First-principles data

PET-OMAD-S (machine-learned potential) run on rhombohedral ordered Ba0.2Sr0.8 (R-3m) finished: heat of formation = 0.01 eV/atom